Compound	Symmetry	Functional	Result	measured
ZrSb2S5	C2/m	r2SCAN+rVV10	D_calc 4.03 g/cm³; energy of cohesion 4.18 eV per atom	-
Ag3(SeO4)Cl	P-43m	r²SCAN	D_calc 5.64 g/cm³; energy relative to competing phases 34 meV/atom; energy of cohesion 3.17 eV per atom	-
AuBSe2	Ibam	r2SCAN+rVV10	D_calc 7.56 g/cm³; energy of cohesion 4.00 eV per atom; electronic DOS g(EF) 0.005 per eV per atom	-
K2ZrO3	C2/m	r²SCAN	D_calc 3.89 g/cm³; energy relative to competing phases -28 meV/atom; energy of cohesion 5.34 eV per atom	K2ZrO3 (Pnma): density 3.3 g/cm³ (single crystal, X-ray density, X-ray diffraction)
RbVB2O6	Pna2_1	r²SCAN	D_calc 3.19 g/cm³; energy relative to competing phases 20 meV/atom; energy of cohesion 6.00 eV per atom	-
ordered Mg1.5Cd1.5Ag6Al	R32	r²SCAN	D_calc 8.10 g/cm³; energy relative to competing phases 35 meV/atom; energy of cohesion 2.58 eV per atom; electronic DOS g(EF) 0.20 per eV per atom	-
Hf2Mo3Ge	P63/mmc	r²SCAN	D_calc 11.34 g/cm³; energy relative to competing phases 78 meV/atom; energy of cohesion 5.88 eV per atom; electronic DOS g(EF) 0.71 per eV per atom	-
Th2PtGe2	P6_3/mmc	r²SCAN	D_calc 10.85 g/cm³; energy relative to competing phases 27 meV/atom; energy of cohesion 6.11 eV per atom; electronic DOS g(EF) 0.19 per eV per atom	-
LaPdSi	P-6m2	GGA-PBEsol	D_calc 6.96 g/cm³; electronic DOS g(EF) 0.83 per eV per atom	-
Ga5Si11As4	R3m	r²SCAN	D_calc 3.73 g/cm³; energy relative to competing phases 38 meV/atom; energy of cohesion 3.99 eV per atom; electronic DOS g(EF) 0.12 per eV per atom	-
Hg2Zn3(CN)4Cl2	Cm	r2SCAN+rVV10	D_calc 3.26 g/cm³; energy relative to competing phases 393 meV/atom; energy of cohesion 3.93 eV per atom	-
Li2HgO2	I4/mmm	r2SCAN+D4	D_calc 7.18 g/cm³; energy relative to competing phases 112 meV/atom	-
ordered LiMg0.5Zn0.5Pt2	I4_1/amd	r²SCAN	D_calc 13.38 g/cm³; energy relative to competing phases 26 meV/atom; energy of cohesion 4.32 eV per atom; electronic DOS g(EF) 0.27 per eV per atom	-
lithium thulium oxide	P2_1/c	r²SCAN	D_calc 7.11 g/cm³; energy relative to competing phases 9 meV/atom	-
Li2CdO2	P-4m2	r2SCAN+D4	D_calc 4.79 g/cm³; energy relative to competing phases 66 meV/atom	-
elpasolite K2NaScF6	-	r2SCAN+rVV10	D_calc 2.93 g/cm³; energy relative to competing phases -27 meV/atom; energy of cohesion 4.86 eV per atom	-